Within HSE06, the Zr-vacancy pair (Zr_Y–Va_O) in C-type yttrium oxide (charge 0, spin 1/2, on the Y site with 6 O at a mean 2.28 Å, about C1 symmetry, nucleus: Y with 5 O at 2.26 to 2.32 Å, 3.75 Å from the atom with the most spin) (remark: the isotropic part lacks core polarization) is found to have a ⁸⁹Y principal hyperfine coupling constant (smallest in magnitude) of -58.8 MHz, a ⁸⁹Y hyperfine A-tensor eigenvalue of second-largest magnitude of -59.3 MHz and a ⁸⁹Y principal hyperfine coupling constant (largest in magnitude) of -69.6 MHz.